Calculated properties

r²SCAN predicts that Hf3Pt4Si [Pm] has an average nearest-neighbor distance at the 8-coordinate Hf site of 2.859 Å.